{"formula": "KAsF6", "sg": "R-3, #148", "case": "uniaxial [0001] strain of +3%", "xc": "AM05", "theoretical E_g (direct) [eV]": 5.539}
{"formula": "Mg6CdZn", "sg": "I4/mmm, #139", "xc": "PET-OMat-S (machine-learned potential)", "frequency of the lowest Γ-point optical mode (negative values denote imaginary frequencies) [cm-1]": 67.07}
{"formula": "PbVAsO6", "sg": "P312", "xc": "hybrid DFT (HSE06)", "Debye temperature from elastic wave velocities [K]": 392.5}
{"formula": "La4AuGa", "sg": "P4/mmm", "xc": "DFT (PBEsol)", "average volume per atom [Å^3/atom]": 27}